First-principles data

Crystal  Space group  System  Method  Shortest F-W distance [Å]  Distance of F from the nearest ideal N site (a vacated one) [Å]  Distance of F from the nearest vacated W site [Å]
WN  #221  F trapped at a vacancy of W, F next to 3 W, host N displaced off the lattice sites  DFT-r2SCAN  2.18  0.01  2.1